Calculated properties

Within r2SCAN meta-GGA, Zr at the [1-10] Σ11 (113) symmetric tilt grain boundary in bcc Mo (1 solute atom per 0.99 nm²) (remark: only its sign was checked against measurements) is found to have a Rice-Wang strengthening energy per solute atom (positive = strengthening, negative = embrittling), solute in its most stable site on either fracture surface of 0.56 eV and a ΔW_sep (solute at its lowest-energy fracture-surface site) of 0.09 J m⁻².